Task: estimate the PBE0-D3(BJ)//ωB97X-D3(BJ) result for the H⁻ + S channel in DEA to gaseous SH (remark: not checked against measurements).
Answer: 0 K thermochemical threshold energy 3.02 eV

Q: What does PBE0-D3(BJ)//ωB97X-D3(BJ) give for the gas-phase dissociative electron attachment e⁻ + InEt2 → InEt + C2H5⁻ (remark: not checked against measurements)?
A: The 0 K thermochemical threshold energy is 1.31 eV.

Q: What does B2GP-PLYP-D3(BJ)//ωB97X-D3(BJ) give for the gas-phase dissociative ionization e⁻ + Si(OMe)3(OiPr) → Si(OMe)2(OiPr) + OCH3⁺ (rearranged) + 2 e⁻ (remark: not checked against measurements)?
A: The 0 K thermochemical threshold energy is 12.49 eV.

Q: What does r2SCAN-D4//ωB97X-D3(BJ) give for the gas-phase electron-impact dissociative ionization e + ZrF$_{3}$(NH$_{2}$) → ZrF$_{3}$⁺ + NH$_{2}$ + 2e (remark: not checked against measurements)?
A: The 0 K thermochemical threshold energy is 12.05 eV.

Task: estimate the PBE0-D3(BJ)//ωB97X-D3(BJ) result for the gas-phase dissociative ionization e⁻ + Hf(NMe2)4 → Hf(NMe2)3⁺ + NMe2 + 2 e⁻ (remark: not checked against measurements).
Answer: 0 K thermochemical threshold energy 9.19 eV

Task: estimate the r2SCAN-D4//ωB97X-D3(BJ) result for the gas-phase ion-pair formation e⁻ + HfMe2 → HfMe⁺ + CH3⁻ + e⁻ (remark: not checked against measurements; the spin-orbit correction may lower a closed shell slightly too much).
Answer: 0 K thermochemical threshold energy 9.44 eV

Q: What does ωB97M-V//ωB97X-D3(BJ) give for the gas-phase dissociative electron attachment e⁻ + B(vinyl)Cl2 → B(vinyl)Cl + Cl⁻ (remark: not checked against measurements)?
A: The 0 K thermochemical threshold energy is 1.72 eV.

Task: estimate the ωB97M-V//ωB97X-D3(BJ) result for the gas-phase dissociative ionization e⁻ + SiMeF2 → SiF2⁺ + CH3 + 2 e⁻ (remark: not checked against measurements).
Answer: 0 K thermochemical threshold energy 12.43 eV

Q: What does PBE0-D3(BJ)//ωB97X-D3(BJ) give for the gas-phase dissociative ionization e⁻ + SeMe(CF3) → Se(CF3)⁺ + CH3 + 2 e⁻ (remark: not checked against measurements)?
A: The 0 K thermochemical threshold energy is 12.67 eV.

Task: estimate the ωB97M-V//ωB97X-D3(BJ) result for the gas-phase dissociative ionization e⁻ + HfCp(OH) → Hf(OH) + Cp⁺ + 2 e⁻ (remark: not checked against measurements; spin-contaminated).
Answer: 0 K thermochemical threshold energy 12.63 eV

Q: What does ωB97M-V//ωB97X-D3(BJ) give for the gas-phase dissociative ionization e⁻ + TaCl5(py) → TaCl5⁺ + pyridine + 2 e⁻ (py: pyridine) (remark: not checked against measurements)?
A: The 0 K thermochemical threshold energy is 11.59 eV.

Q: What does CCSD(T)//ωB97X-D3(BJ) give for the gas-phase DEA channel AlH$_{3}$(OH$_{2}$) + e⁻ → AlH$_{3}$⁻ + H$_{2}$O (remark: not checked against measurements)?
A: The 0 K thermochemical threshold energy is 0.38 eV.

Q: What does CCSD(T)//ωB97X-D3(BJ) give for the gas-phase electron-impact dissociative ionization RuI(CO) + e⁻ → CO⁺ + RuI + 2e⁻ (remark: not checked against measurements; a ground state's spin is unsure)?
A: The 0 K thermochemical threshold energy is 15.87 eV.

Q: What does ωB97M-V//ωB97X-D3(BJ) give for the gas-phase dissociative ionization e⁻ + MeCpH → C5H5 (SMILES [C]1=CC=CC1) + CH3⁺ + 2 e⁻ (parent molecule: 1-methylcyclopentadiene)?
A: The 0 K thermochemical threshold energy is 14.37 eV.

Task: estimate the ωB97M-V//ωB97X-D3(BJ) result for ion-pair production in the gas phase (e + CF$_{2}$BrCF$_{2}$Br → CF$_{2}$BrCF$_{2}$⁺ + Br⁻ + e) (parent molecule: 1,2-dibromotetrafluoroethane) (remark: not checked against measurements).
Answer: 0 K thermochemical threshold energy 8.29 eV

Task: estimate the ωB97M-V//ωB97X-D3(BJ) result for the gas-phase dissociative electron attachment e⁻ + Si(OH)2(OEt)2 → Si(OH)2(OEt)⁻ + OEt (remark: not checked against measurements; a structure keeps a stray imaginary mode).
Answer: 0 K thermochemical threshold energy 3.82 eV

Task: estimate the B2GP-PLYP-D3(BJ)//ωB97X-D3(BJ) result for the gas-phase dissociative ionization e⁻ + PMe2(NCO) → PMe(NCO)⁺ + CH3 + 2 e⁻ (remark: not checked against measurements).
Answer: 0 K thermochemical threshold energy 10.80 eV

Q: What does ωB97M-V//ωB97X-D3(BJ) give for gas-phase negative ion formation via e⁻ + RuHCl₃ → RuCl₃ + H⁻ (remark: not checked against measurements; a ground state's spin is unsure)?
A: The 0 K thermochemical threshold energy is 1.57 eV.

Q: What does CCSD(T)//ωB97X-D3(BJ) give for the gas-phase ion-pair formation e⁻ + CF2CFCF2 → CF2=C=CF2⁺ + F⁻ + e⁻ (parent molecule: pentafluoroallyl radical) (remark: not checked against measurements)?
A: The 0 K thermochemical threshold energy is 9.50 eV.

Task: estimate the r2SCAN-D4//ωB97X-D3(BJ) result for the gas-phase dissociative ionization e⁻ + CBrI → CBr⁺ + I + 2 e⁻.
Answer: 0 K thermochemical threshold energy 11.03 eV

Task: estimate the r2SCAN-D4//ωB97X-D3(BJ) result for the gas-phase dissociative ionization e⁻ + SiH3(NEtMe) → SiH2(NEtMe) + H⁺ + 2 e⁻ (remark: not checked against measurements).
Answer: 0 K thermochemical threshold energy 17.17 eV

Task: estimate the r2SCAN-D4//ωB97X-D3(BJ) result for the gas-phase dissociative ionization e⁻ + Ge(allyl)2 → Ge(allyl) + allyl⁺ + 2 e⁻ (remark: not checked against measurements).
Answer: 0 K thermochemical threshold energy 10.08 eV

Q: What does ωB97M-V//ωB97X-D3(BJ) give for the gas-phase ion-pair formation e⁻ + FeCpH(CO)2 → FeH(CO)2⁺ + Cp⁻ + e⁻ (remark: not checked against measurements; a ground state's spin is unsure; a structure keeps a stray imaginary mode)?
A: The 0 K thermochemical threshold energy is 9.49 eV.

Q: What does CCSD(T)//ωB97X-D3(BJ) give for the gas-phase electron-impact dissociative ionization e + NbO(NH$_{2}$) → NbO⁺ + NH$_{2}$ + 2e (remark: not checked against measurements; some of this molecule's thresholds have a large triples correction)?
A: The 0 K thermochemical threshold energy is 10.81 eV.